Computed values

Crystal	Space group	Case	Functional	EA [eV]
(010) In2GaP2As surface	Cm, monoclinic	10.2 Å thick	r2SCAN+D3(BJ)-ATM	4.0